DFT results

Crystal	System	Theory	Remark	log10 of the W(110)/Si3N4 uptake rate ratio at 250 °C	log10 of the W(110)/Si3N4 uptake rate ratio at 400 °C	log10 of the W(110)/Si3N4 uptake rate ratio at 550 °C
W(110) (bare) against a-Si3N4 terminated by NH2 at 4.3 per nm² and NH at 4.3 per nm²	initial uptake of MoCl5 after the inhibitor butyl(dimethylamino)dimethylsilane (100 Pa; a full layer wherever it stays), under 10 Pa of precursor	transition-state theory on optB88-vdW//r2SCAN+rVV10 (no better than guessing on published processes)	r2SCAN+rVV10 missed its lab check on sticking probabilities; first steps on ideal surfaces, not a film's selectivity; one patch of a glass that a learned potential made; the slab has a lower form; this approach missed its lab check on selectivity; uptake on Si3N4 may be too high; uptake on W(110) is rough	0.0	0.0	0.4